Sr3VSb3 (C2/m) by DFT (r2SCAN) → calculated density 4.53 g cm⁻³, formation energy ΔE$_{cp}$ relative to the most competing phases 82 meV atom⁻¹, cohesive energy (E$_{coh}$) 3.48 eV atom⁻¹, DOS at E$_F$ 0.28 per eV per atom
SnZnMgSiAs$_4$ (I$\bar{4}$, no. 82) by r²SCAN+rVV10 → calculated density 4.61 g cm⁻³, formation energy ΔE$_{cp}$ relative to the most competing phases 25 meV atom⁻¹, cohesive energy (E$_{coh}$) 3.31 eV atom⁻¹
Th$_3$ScP$_2$O$_3$N (P2$_1$/m, no. 11) by DFT (r2SCAN) → calculated density 8.01 g cm⁻³, formation energy ΔE$_{cp}$ relative to the most competing phases 22 meV atom⁻¹, cohesive energy (E$_{coh}$) 7.06 eV atom⁻¹
InAgY (Pnma, no. 62), spin polarization neglected by DFT (r2SCAN) → calculated density 7.32 g cm⁻³, cohesive energy (E$_{coh}$) 3.63 eV atom⁻¹, DOS at E$_F$ 0.447 per eV per atom
Li5Fe4Co2As6 (P2) by DFT (r2SCAN) → calculated density 4.98 g cm⁻³, formation energy ΔE$_{cp}$ relative to the most competing phases 52 meV atom⁻¹, cohesive energy (E$_{coh}$) 3.55 eV atom⁻¹
W$_2$S$_5$ (R3m, no. 160) by r²SCAN+rVV10 → calculated density 6.17 g cm⁻³, formation energy ΔE$_{cp}$ relative to the most competing phases 198 meV atom⁻¹, cohesive energy (E$_{coh}$) 5.18 eV atom⁻¹
Li2MgCdHfO5 (C2) by DFT (r2SCAN) → calculated density 6.41 g cm⁻³, formation energy ΔE$_{cp}$ relative to the most competing phases 60 meV atom⁻¹, cohesive energy (E$_{coh}$) 5.24 eV atom⁻¹
YNbPd2Se5 (Cm) by r²SCAN+rVV10 → calculated density 6.57 g cm⁻³, formation energy ΔE$_{cp}$ relative to the most competing phases 86 meV atom⁻¹, cohesive energy (E$_{coh}$) 4.73 eV atom⁻¹, DOS at E$_F$ 0.18 per eV per atom
Sn$_2$GeO$_4$ (Pbam, no. 55) by r²SCAN+rVV10 → calculated density 5.71 g cm⁻³, formation energy ΔE$_{cp}$ relative to the most competing phases 112 meV atom⁻¹, cohesive energy (E$_{coh}$) 4.76 eV atom⁻¹
Bi$_5$Sn$_3$Sc (P3m1, no. 156) by r²SCAN+rVV10 → calculated density 7.97 g cm⁻³, formation energy ΔE$_{cp}$ relative to the most competing phases 36 meV atom⁻¹, cohesive energy (E$_{coh}$) 3.19 eV atom⁻¹, DOS at E$_F$ 0.12 per eV per atom
RuSiO$_6$ (P2$_1$/c, no. 14) by r²SCAN+rVV10 → calculated density 3.09 g cm⁻³, formation energy ΔE$_{cp}$ relative to the most competing phases 81 meV atom⁻¹, cohesive energy (E$_{coh}$) 5.12 eV atom⁻¹
Bi$_2$YSbTe$_6$ (C2/m, no. 12) by r²SCAN+rVV10 → calculated density 6.66 g cm⁻³, formation energy ΔE$_{cp}$ relative to the most competing phases 23 meV atom⁻¹, cohesive energy (E$_{coh}$) 3.29 eV atom⁻¹
FeAsTe (Pbca, no. 61) by DFT (r2SCAN) → calculated density 8.04 g cm⁻³, formation energy ΔE$_{cp}$ relative to the most competing phases 22 meV atom⁻¹, cohesive energy (E$_{coh}$) 3.36 eV atom⁻¹ [measured: FeAsTe (arsenopyrite type, P21/c): density = 7.98 g/cm³ (298 K, X-ray density)]
TiInYO$_5$ (C2/c, no. 15) by DFT (r2SCAN) → calculated density 5.57 g cm⁻³, formation energy ΔE$_{cp}$ relative to the most competing phases 66 meV atom⁻¹, cohesive energy (E$_{coh}$) 6.20 eV atom⁻¹
HfInSbS$_5$ (P2$_1$/m, no. 11) by r²SCAN+rVV10 → calculated density 5.05 g cm⁻³, cohesive energy (E$_{coh}$) 4.44 eV atom⁻¹
praseodymium trihydride (PrH$_3$) (Pnnm, no. 58) by DFT (r2SCAN) → calculated density 5.70 g cm⁻³, formation energy ΔE$_{cp}$ relative to the most competing phases 32 meV atom⁻¹ [measured: PrH3 (amorphous): density = 5.5 g/cm³]
Ni3In2Bi5 (P-1) by r²SCAN+rVV10 → calculated density 9.23 g cm⁻³, formation energy ΔE$_{cp}$ relative to the most competing phases 32 meV atom⁻¹, cohesive energy (E$_{coh}$) 3.33 eV atom⁻¹, DOS at E$_F$ 0.28 per eV per atom
Hg$_2$SrAs$_2$ (P$\bar{3}$m1, no. 164) by r²SCAN+rVV10 → calculated density 8.23 g cm⁻³, formation energy ΔE$_{cp}$ relative to the most competing phases 44 meV atom⁻¹, cohesive energy (E$_{coh}$) 2.43 eV atom⁻¹, DOS at E$_F$ 0.04 per eV per atom
Be$_8$Pd$_7$Fe (Pm$\bar{3}$m, no. 221) by DFT (r2SCAN) → calculated density 8.40 g cm⁻³, formation energy ΔE$_{cp}$ relative to the most competing phases 27 meV atom⁻¹, cohesive energy (E$_{coh}$) 4.48 eV atom⁻¹, DOS at E$_F$ 0.15 per eV per atom
Ta$_7$B$_2$ (I$\bar{4}$m2, no. 119) by DFT (r2SCAN) → calculated density 15.79 g cm⁻³, formation energy ΔE$_{cp}$ relative to the most competing phases 27 meV atom⁻¹, cohesive energy (E$_{coh}$) 7.95 eV atom⁻¹, DOS at E$_F$ 0.73 per eV per atom
LiTlRhMo$_2$O$_{15}$P$_3$ (P2$_1$/m, no. 11) by r²SCAN+U → calculated density 4.69 g cm⁻³, formation energy ΔE$_{cp}$ relative to the most competing phases 47 meV atom⁻¹
InKTe$_2$ (I4/mcm, no. 140) by r²SCAN+rVV10 → calculated density 5.01 g cm⁻³, formation energy ΔE$_{cp}$ relative to the most competing phases -93 meV atom⁻¹, cohesive energy (E$_{coh}$) 3.03 eV atom⁻¹
Zn2AlO2(AsO4) (P21/m) by r²SCAN+rVV10 → calculated density 5.39 g cm⁻³, formation energy ΔE$_{cp}$ relative to the most competing phases 110 meV atom⁻¹, cohesive energy (E$_{coh}$) 4.67 eV atom⁻¹
MoTaSe$_4$ (Pmmn, no. 59), spin polarization neglected by r²SCAN+rVV10 → calculated density 7.66 g cm⁻³, cohesive energy (E$_{coh}$) 5.02 eV atom⁻¹, DOS at E$_F$ 0.455 per eV per atom